{"compound": "a free-standing (110) film of 6 cation layers cut from rutile (P42/mnm) TiO2", "system": "2×1 cell, bare, doped with 2 Sc for Ti and 1 O vacancy per 38 Å² cell, dopants in the second cation layer", "method": "r2SCAN+rVV10", "remark": "not checked against measurements", "mean effective coordination number of Sc": 5.65, "mean bond length of Sc [Å]": 2.064, "mean Bader charge of Sc [e]": 2.12, "shortest distance from Sc to Sc [Å]": 3.58, "shortest distance from Sc to O vacancy [Å]": 3.37, "mean change in the bond vectors far from the dopants [Å]": 0.02}